Calculated properties

[MACE-MPA-0 (machine-learned potential)] LaCo₂SiN (space group Cmcm, no. 63): θD^el = 411.4 K